Simulation summary

At the r2SCAN level, SrAu9Zn3 (C2/m) shows an E_form of -0.34 eV atom⁻¹.
At the r2SCAN level, Mg2ZnSe2S (Cmc2_1) shows an E_form of -1.31 eV atom⁻¹.
In experiments on BaTe (Fm-3m), the formation enthalpy is -269.6 kJ/mol. According to r2SCAN, B1 BaTe has an E_form of -2.12 eV atom⁻¹.
At the r2SCANh level, Mg2ZrO4 (P4122) shows an E_form of -3.26 eV atom⁻¹.
According to r2SCAN, Ca2YSbO6 (P2_1/c) has an E_form of -2.94 eV atom⁻¹.
At the revTPSS level, MnB4 (P2_1/c) shows an E_form of -0.32 eV atom⁻¹.
At the r2SCAN level, MgHg2CdTe4 (I-42m) shows an E_form of -0.50 eV atom⁻¹.
According to r2SCAN, TlLaS2 (R-3m) has an E_form of -1.75 eV atom⁻¹.
According to r2SCAN+rVV10, Hg2TeS (R3m) has an E_form of -0.14 eV atom⁻¹.
At the r2SCAN level, zircon-type EuVO4 shows an E_form of -2.98 eV atom⁻¹.
According to r2SCAN, TiNiIr2 (Cmmm) has an E_form of -0.69 eV atom⁻¹.
At the r2SCAN+rVV10 level, BiAlTeCl4 (I-4) shows an E_form of -1.36 eV atom⁻¹.
At the r2SCAN+rVV10 level, KNd(CO3)2 (Pmn2_1) shows an E_form of -2.34 eV atom⁻¹.
At the r2SCAN+rVV10 level, Y5Te4I (I4/m) shows an E_form of -1.40 eV atom⁻¹.
According to r2SCAN, La2ThSe5 (Pnma) has an E_form of -2.27 eV atom⁻¹.
According to r2SCAN+rVV10, Ba2RhAu (Amm2) has an E_form of -0.44 eV atom⁻¹.
According to r2SCAN, Ti5CuBi3 (P6_3/mcm) has an E_form of -0.22 eV atom⁻¹.
According to r2SCAN, ZrAsH (P-6m2) has an E_form of -1.07 eV atom⁻¹.
At the HSE06 level, β-TaON (P21/c) shows an E_form of -2.03 eV atom⁻¹.
According to r2SCAN, Th3Pd2Al7 (R-3m) has an E_form of -0.69 eV atom⁻¹.
At the r2SCAN+U level, Co2P5O15 (P2/c) shows an E_form of -2.16 eV atom⁻¹.
According to r2SCAN+rVV10, Sr2N (R-3m) has an E_form of -0.72 eV atom⁻¹.
At the r2SCAN level, VW2MnB4 (Imm2) shows an E_form of -0.55 eV atom⁻¹.
According to r2SCAN+U, Sr2CrTaO6 (Fm-3m) has an E_form of -3.21 eV atom⁻¹.
According to r2SCAN, Zr12AgAl3 (P4/mmm) has an E_form of -0.22 eV atom⁻¹.
At the r2SCAN level, HfMnSi (Pnma) shows an E_form of -0.73 eV atom⁻¹.
At the r2SCAN level, Ti2Ni3Cu3 (R32) shows an E_form of -0.26 eV atom⁻¹.
At the r2SCAN level, Zr2SiN (P63/mmc) shows an E_form of -1.24 eV atom⁻¹.
According to r2SCAN+rVV10, Ba5YO6 (C2/m) has an E_form of -2.94 eV atom⁻¹.
At the rev-vdW-DF2 level, BiScTe3 (R3m) shows an E_form of -0.71 eV atom⁻¹.
According to HSE06, SrLaTa2O3N3 (P1) has an E_form of -2.24 eV atom⁻¹.
According to r2SCAN+U, Cu11Mn13O32 (R32) has an E_form of -1.50 eV atom⁻¹.